Simulation summary

Q: What does r2SCAN+rVV10 give for the skutterudite CoSb3(100) surface (non-spin-polarized) (remark: may be polar)?
A: The surface energy is 1.12 J/m².

Task: estimate the r2SCAN+rVV10 result for the Zn5In2Te8(100) surface (I-4m2).
Answer: surface energy 0.40 J/m²

Task: estimate the r2SCAN result for the CuHg2InS4(010) surface (Pmn2_1).
Answer: surface energy 0.25 J/m²

Task: estimate the r2SCAN+rVV10 result for the AgCu2SbS4(123) surface (I-4).
Answer: surface energy 0.51 J/m²

Task: estimate the r2SCAN result for the CaRhIn4(212) surface (Pmma).
Answer: surface energy 0.92 J/m²

Task: estimate the r2SCAN+rVV10 result for the (10-11) surface of CaIn2P2 (P63/mmc) (remark: may be polar).
Answer: surface energy 0.99 J/m²

Q: What does r2SCAN give for the Fe3Al13(10-11) surface (R3c) (non-spin-polarized)?
A: The surface energy is 1.39 J/m².

Q: What does r2SCAN give for the (01-15) surface of Y2Zr2N3 (R-3m)?
A: The surface energy is 1.20 J/m².